{"compound": "monoclinic ZrO2", "system": "defect pair of a Ge atom occupying a Zr lattice site and a Hf atom occupying a Zr lattice site, charge +1, spin 1/2, about C1 symmetry, nucleus: O with 1 Ge at 1.92 Å, 1 Hf at 2.26 Å and 2 Zr at 2.28 to 2.79 Å, 2.46 Å from the atom with the most spin", "method": "DD-PBE0 on HSE06 geometries", "¹⁷O isotropic hyperfine coupling constant [MHz]": -16.1, "axial component of the ¹⁷O hyperfine tensor, (A∥ − A_iso)/2 [MHz]": -18.1, "CQ(¹⁷O) [MHz]": -4.44, "integrated spin magnetization in the atom's Voronoi volume [electrons]": 0.107}
{"compound": "argutite (GeO2)", "system": "Ag atom occupying a Ge lattice site, charge 0, spin 1/2, about D2h symmetry, nucleus: O with 3 Ge at 1.86 to 1.89 Å, 4.38 Å from the atom with the most spin, mean of 2 alike", "method": "r²SCAN on HSE06 geometries", "remark": "in a test radical the isotropic part was over 25% off the all-electron value", "¹⁷O isotropic hyperfine coupling constant [MHz]": -17.3, "axial component of the ¹⁷O hyperfine tensor, (A∥ − A_iso)/2 [MHz]": -4.40}